Calculated properties

HISS run on C on Ga's site with added H near the interface of SiO2 on the polar faces of GaN, 3.7 Å into the GaN from interface 1, the Ga face, (0001), of GaN against SiO2 (remark: one site in one model; the passivant doesn't stay bonded at the defect; the same calculation in HSE06 missed its lab check) finished: thermodynamic charge transition level ε(+2/0) referenced to the GaN valence band maximum = 2.23 eV
HISS run on H-decorated V_N near the interface between Si3N4 and the polar GaN surfaces, 1.2 Å into the amorphous Si3N4 from interface 1, the Ga face, (0001), of GaN against Si3N4 (remark: one site in one model; the passivant doesn't stay bonded at the defect; the same calculation in HSE06 missed its lab check) finished: thermodynamic charge transition level ε(+2/0) referenced to the GaN valence band maximum = 2.46 eV
HISS run on S on N's site with added H near the interface of Al2O3 on GaN(0001), 4.1 Å into the GaN from interface 1, the Ga face, (0001), of GaN against Al2O3 (remark: one site in one model; a metastable level in HSE06; the same calculation in HSE06 missed its lab check) finished: thermodynamic charge transition level ε(+1/0) referenced to the GaN valence band maximum = 2.04 eV